{"compound": "hydroxylated (001) surface of anatase TiO2, bearing 4.7 terminal OH groups per square nanometre", "system": "reaction OH* + EtOH → OEt* + H2O (surface group's replacement), 1.28 nm² simulation cell", "method": "ωB97M-V//r2SCAN+rVV10", "remark": "not checked against measurements", "adsorption energy prior to reaction, negative for binding [eV]": -0.74, "energy of reaction between isolated reactants and isolated products [eV]": -0.24, "reaction energy to the adsorbed product state, referenced to the separated reactants, before desorption [eV]": -0.58, "desorption energy of the gaseous product [eV]": 0.34}
{"compound": "near-interface As dangling bond back-bonded to one Al, one Ga and one In in Al2O3/As-terminated In0.5Ga0.5As(001)", "system": "1.1 Å into the In0.5Ga0.5As from interface 1, the upper As-terminated (001) face of In0.5Ga0.5As against Al2O3, total charge 0, reaction: among the atoms of As-H + HF, a step that breaks As-H, Al-O and F-H and forms As-As, O-Al, O-Al, Al-O, Al-O and H-H", "method": "RPBE", "remark": "one path at one site in one model; a more direct path may be much lower; an end point may not be fully relaxed; may include a change elsewhere in the stack; no saddle lies above both ends; not checked against measurements", "activation energy of the forward reaction [eV]": 0.00, "reverse barrier [eV]": 1.61}
{"compound": "Si(001)/SiO2/Hf0.5Zr0.5O2 stack", "system": "O atom (bonded to 1 Si at 1.65 Å, 1 Hf at 2.14 Å and 1 Zr at 2.25 Å; 2.8 Å from the defect's centre; 0.8 Å into the amorphous SiO2 from the SiO2/Hf0.5Zr0.5O2 interface nearest the channel's lower face) at an O vacancy (charge 0; 0.1 Å into the amorphous SiO2 from the SiO2/Hf0.5Zr0.5O2 interface nearest the channel's lower face) in a stack", "method": "r2SCAN ΔSCF on HSE06 geometries", "remark": "atoms' shifts narrowly missed their lab check; one small model of the interface", "shift in the oxygen 1s binding energy from its average in the interior of the amorphous SiO2 on the channel's upper face in the structure without the defect [eV]": -0.61}
{"compound": "RuCl3* on CsCl-structured RuSi(110), Ru/Si-terminated, precovered with 14.4 Si nm⁻²", "system": "periodic surface cell of 0.97 square nanometres", "method": "rev-vdW-DF2", "remark": "the surface itself rearranges; the layer rearranges into a higher form than its reference, and a lower one may exist; an adsorbed state may be short-lived", "net Bader charge of the adsorbate [e]": -2.46, "work function change upon adsorption, ΔΦ [eV]": 0.89, "highest unscaled harmonic adsorbate frequency ω_max [cm^-1]": 296}